Computed values

We ran HSE06 on CdZn3SeTe3 (Pmm2) and found that its calculated smallest direct gap is 1.955 eV.